DFT results

We ran rev-vdW-DF2 on an ordered monolayer of the amine C4H11N (R-NH2 → RNH2*, R = butyl) on rutile SnO<sub>2</sub>, clean (110) surface (2-molecule cell, 3.11 molecules/nm²) (remark: sensitive to the slab's thickness) and found that its number of gauche defects in the tails is 0 per cell, its average number of bonds formed with the substrate is 1 per molecule and its avg. bond length, adsorbate N to substrate Sn is 2.29 Å.